DFT results

Ga-doped polar orthorhombic Hf₀.₂₅Zr₀.₇₅O₂ (Pca2₁) with Ga on 12.5% of cation sites and charge-compensating vacancies on 3.12% of O sites, fully relaxed, one Zr₂₁Hf₇Ga₄O₆₂ special quasirandom structure (SQS), single-domain, x_1 along the long axis and x_3 along P, with P referenced to fluorite / r2SCAN (remark: not checked against measurements; the polar phase is strongly distorted) / second-order elastic constant C44 65 GPa / second-order elastic constant C55 48 GPa / second-order elastic constant C66 74 GPa